formula & space group & case & theory & remark & result & experimental value \\
\hline
Al1 Li1 O2 & #65 & - & SevenNet-l3i5 (machine-learned potential) & without LO-TO splitting & maximum zone-center phonon frequency (no LO-TO splitting) 723 1/cm & - \\
O3 Sr1 Zr1 & #63 & - & LDA & - & theoretical band-gap energy 3.52 eV & - \\
Hf3S4Se2 & - & sheet, +0.75% biaxial strain in its plane & GLLB-SC & - & hole effective mass m$_{h}$* harmonically averaged over directions 0.270 m₀ & - \\
As1 Ga2 In2 N3 & #8 & - & PBEsol & - & Fermi-level density of states 0.120 states/eV per atom & - \\
face-centered cubic Cd & - & - & PBEsol+SOC & - & electronic DOS in a window of about ±0.2 eV centered on the Fermi energy 0.377 states/eV per atom & - \\
Ag2 La1 & #191 & - & PBEsol & - & electronic DOS in a window of about ±0.2 eV centered on the Fermi energy 0.872 states/eV per atom & - \\
B2 CoAl & Pm-3m & at 12 GPa & PET-OMAD-S (machine-learned potential) & - & atomic volume 10.6 Å^3/atom & - \\
Al4P3As & R3m & -2% uniaxial strain along [1-100] & PBE & - & unit cell dimension a 3.880 Å; cell length c 38.66 Å; mass per unit volume 2.690 g/cm³; mean distance to the closest neighbouring atom 2.385 Å; shortest bond length from P to its first coordination sphere 2.379 Å; longest P–X distance (X = first-shell neighbor) 2.394 Å & - \\
Ni1 Re1 Sb1 & #216 & - & MACE-MPA-0 (machine-learned potential) & - & Voigt–Reuss–Hill shear modulus 26.05 GPa; E$_{Hill}$ 74.21 GPa; C$_{11}$ 209.9 GPa; C$_{12}$ 141.5 GPa; C$_{44}$ 21.68 GPa; ν$_{VRH}$ 0.425 & - \\
As1 In6 Sb5 & #115 & - & PET-OMat-S (machine-learned potential) & - & incompressibility 40 GPa & - \\
SnSi4C & Cm & -1.5% biaxial strain in the (010) plane & PBE & - & E(ε) − E(0) 5.393 meV/atom; average in-plane stress (tensile positive) -2.957 GPa & - \\
Bi1 Sb1 Se3 & - & 2D form & PBE0@PBE & - & theoretical band-gap energy 1.72 eV & - \\
Ba1 Nb2 O6 Sr1 & #123 & - & MACE-MPA-0 (machine-learned potential) & - & atomic volume 13.9 Å^3/atom & - \\
Ag3 Al3 F6 N2 & #115 & at p = 8 GPa & LDA & - & theoretical band-gap energy 0.00 eV & - \\
Ge5 Si1 & #44 & -3% strain along [100], no Poisson relaxation & PBEsol & without LO-TO splitting & maximum zone-center phonon frequency (no LO-TO splitting) 404 1/cm & - \\
Sb2 Se2 Te1 & #166 & - & LDA & without LO-TO splitting & maximum zone-center phonon frequency (no LO-TO splitting) 196 1/cm & - \\
InGaN2 & P3m1 & P3m1 order with 38% unlike pairs & GFN1-xTB (tight binding) & - & E$_{rel}$ (reference: P3m1 ordering, 25% unlike pairs) -1.896 meV/atom & - \\
Co1 Ni1 Te2 & #164 & uniaxial strain ∥ [0001]: +2% & PBEsol & - & lowest q = 0 optical phonon frequency ν$_{opt}$ (minus sign if imaginary) 103.1 1/cm & - \\
cubic PbTiO$_{3}$ & #221 & initialized in Pm-3m symmetry & r2SCAN & - & unit cell dimension a 3.940 Å; mass per unit volume 8.230 g/cm³; mean distance to the closest neighbouring atom 2.133 Å; shortest Pb nearest-neighbor distance 2.786 Å & a = 3.97 Å (cubic); PbTiO3 (tetragonal, P4mm): density = 7.94 g/cm³ (calculated from crystal structure) \\
B2 Fe1 Ni1 & #13 & - & PBEsol & - & electronic DOS in a window of about ±0.4 eV centered on the Fermi energy 0.528 states/eV per atom; degree of spin polarisation around E$_{F}$ -19.93 %; largest single-site spin moment (m$_{max}$) 0.316 μB; total-energy difference E − E(ordered I$\bar{4}$m2) -11.87 meV/atom & - \\
H1 I1 Mn1 & #194 & - & MS2 & doubtful: it includes the strain energy of another functional's geometry & formation energy per atom -0.14 eV atom⁻¹ & - \\
Cd1 Hg1 S2 & #187 & - & HSE06@PBE & - & theoretical E$_{g}$^dir 0.989 eV & - \\
In1 N2 Sc1 & #160 & - & PET-OMat-S+D3(BJ) (machine-learned potential) & - & lowest q = 0 optical phonon frequency ν$_{opt}$ (minus sign if imaginary) 103.0 1/cm & - \\
calcite-type AlBO$_{3}$ & #167 & - & optB88-vdW & doubtful: it includes the strain energy of another functional's geometry & formation energy per atom -3.04 eV atom⁻¹ & - \\